Computed values

Formula; Space group; Theory; Result
KNaIn₂S₄; R-3m; r2SCAN; formation energy ΔEcp relative to the most competing phases 18 meV per atom
PtGe₃O₈; P-42₁m; r2SCAN; "formation energy ΔEcp relative to the most competing phases 2 meV per atom; crystal binding energy relative to isolated atoms 4.86 eV/atom"